With hybrid DFT (HSE06), we obtain for ScNbRuRh (F-43m) a theoretical bandgap energy of 0.00 eV.